Q: What does r2SCAN give for K2CoH5 (space group I4mm)?
A: The magnetic moment per atom is 0.00 μB per atom.

Task: estimate the optB86b-vdW result for Fr2PtTe2 (space group Immm).
Answer: magnetic moment per atom 0.00 μB per atom

Q: What does r2SCAN give for magnesium vanadium rhenium oxide (MgVReO7) (space group #4)?
A: The magnetic moment per atom is 0.00 μB per atom.

Q: What does r2SCAN give for Cr$_2$Ru$_2$C (space group P$\bar{3}$m1)?
A: The magnetic moment per atom is 0.00 μB per atom.

Task: estimate the r2SCAN result for RbMnSe$_2$ (space group I$\bar{4}$m2).
Answer: magnetic moment per atom 1.00 μB per atom

Q: What does HSE06 give for HgInF$_5$ (space group Pmmm)?
A: The magnetic moment per atom is 0.00 μB per atom.

Q: What does r2SCAN+U give for MnCrF$_5$ (space group C2/c) (remark: the magnetic order is undecided)?
A: The magnetic moment per atom is 1.14 μB per atom.

Q: What does r2SCAN give for Ba$_2$Gd$_2$O$_5$ (space group R$\bar{3}$m)?
A: The magnetic moment per atom is 0.00 μB per atom.

Task: estimate the r2SCAN+rVV10 result for Na$_2$AgBi (space group Cmcm).
Answer: magnetic moment per atom 0.00 μB per atom

Task: estimate the r2SCAN+U result for Fr$_2$MnTeO$_6$ (space group P$\bar{6}$m2).
Answer: magnetic moment per atom 0.00 μB per atom

Task: estimate the r2SCAN result for LiLaNi$_4$Si$_3$ (space group Cmcm).
Answer: magnetic moment per atom 0.00 μB per atom

Q: What does r2SCAN+U give for RbFeF$_5$ (space group Immm)?
A: The magnetic moment per atom is 0.00 μB per atom.